Calculated properties

Crystal & Case & Theory & Remark & Migration barrier [eV] \\
\hline
hexagonal GeO2 & As_i migration, path: the lowest for long-range travel, charge -1 & r²SCAN & not checked against measurements & 1.51 \\